DFT results

* Pt3Ni2Al (Cmmm), (010) surface, 17.4 Å film: PBEsol average DOS within approximately ±0.2 eV of the Fermi level 1.203 states/eV per atom, spin polarization P close to the Fermi level -49.91 %, maximum site-projected spin moment 0.688 μB
* LaYBC$_2$(1 0 0) slab (I4mm), 5.6 Å film: HSE12 average DOS within approximately ±0.2 eV of the Fermi level 0.430 states/eV per atom
* Nb$_4$MoGe$_3$(1 0 1) slab (I4/mcm), 11.3 Å film: HSE06 average DOS within approximately ±0.2 eV of the Fermi level 0.359 states/eV per atom
* La$_3$IrPt$_2$(1 0 0) slab (C2/m), 6.9 Å film: HSE06 (remark: doubtful) average DOS within approximately ±0.2 eV of the Fermi level 0.401 states/eV per atom
* Sc2Zr2Ag (I4/mmm), (110) surface, 4.5 Å film: r²SCAN (remark: doubtful) average DOS within approximately ±0.2 eV of the Fermi level 1.245 states/eV per atom
* BaPd$_2$Ag$_4$(1 0 0) slab (I4/mmm), 3.5 Å film: r2SCAN+SOC average DOS within approximately ±0.2 eV of the Fermi level 0.704 states/eV per atom
* ScMo$_5$ (Cmmm): HSE06 average DOS within approximately ±0.2 eV of the Fermi level 0.429 states/eV per atom
* Au$_2$Sn$_3$(11$\bar{2}$0) slab (R$\bar{3}$c), 10.9 Å film: PBEsol average DOS within approximately ±0.2 eV of the Fermi level 0.500 states/eV per atom
* Rh$_5$Ni$_4$(0 0 1) slab (I4/mmm), 5.5 Å film: r²SCAN average DOS within approximately ±0.2 eV of the Fermi level 1.353 states/eV per atom, spin polarization P close to the Fermi level -58.48 %, maximum site-projected spin moment 1.075 μB
* Rh5Pt2 (I4/mmm), (100) surface, 6.7 Å film: r²SCAN average DOS within approximately ±0.2 eV of the Fermi level 1.678 states/eV per atom
* PtAg$_3$(11$\bar{2}$0) slab (R$\bar{3}$m), 5.6 Å film: WC average DOS within approximately ±0.2 eV of the Fermi level 0.412 states/eV per atom
* Ti$_5$NiGa$_4$(1 1 0) slab (P4/mmm), 7.8 Å film: r²SCAN (remark: doubtful) average DOS within approximately ±0.2 eV of the Fermi level 1.015 states/eV per atom
* Hf$_2$ZnC(10$\bar{1}$0) slab (P6$_3$/mmc), 14.0 Å film: LDA average DOS within approximately ±0.2 eV of the Fermi level 0.663 states/eV per atom
* CrIr$_4$ (I4/m): LDA average DOS within approximately ±0.2 eV of the Fermi level 0.955 states/eV per atom
* PdAuSnBi(11$\bar{2}$0) slab (P3m1), 6.4 Å film: PBEsol (remark: doubtful) average DOS within approximately ±0.2 eV of the Fermi level 0.698 states/eV per atom
* Nb$_2$CuC MAX phase(11$\bar{2}$0) slab, 4.7 Å film: r2SCAN+SOC average DOS within approximately ±0.2 eV of the Fermi level 0.751 states/eV per atom
* Ag2ClF2 (Fddd), (001) surface, 4.7 Å film: HSE06 average DOS within approximately ±0.2 eV of the Fermi level 0.317 states/eV per atom
* La$_5$Ag$_4$Cu(1 0 1) slab (P4/mmm), 14.5 Å film: PBEsol average DOS within approximately ±0.2 eV of the Fermi level 1.007 states/eV per atom
* CoCr$_2$Te$_4$, (001)-oriented film, about 12 Å thick (on the ordered crystal's own axes), with S for the outermost Te: PBEsol average DOS within approximately ±0.2 eV of the Fermi level 0.675 states/eV per atom, spin polarization P close to the Fermi level 49.94 %, maximum site-projected spin moment 2.992 μB
* Ni$_7$In$_3$(1 0 0) slab (C2/m), 13.0 Å film: HSE06 average DOS within approximately ±0.2 eV of the Fermi level 0.504 states/eV per atom
* TiMo$_{11}$(0 1 0) slab (Cmmm), 13.2 Å film: PBEsol average DOS within approximately ±0.2 eV of the Fermi level 0.687 states/eV per atom
* TaMo3 (P4/nmm), (101) surface, 9.2 Å film: r²SCAN average DOS within approximately ±0.2 eV of the Fermi level 0.765 states/eV per atom
* SrPdGa2 (R-3m), (11-20) surface, 10.8 Å film: r²SCAN average DOS within approximately ±0.2 eV of the Fermi level 0.706 states/eV per atom
* Ta$_2$Al$_3$ (Fdd2): r2SCAN+SOC average DOS within approximately ±0.2 eV of the Fermi level 0.551 states/eV per atom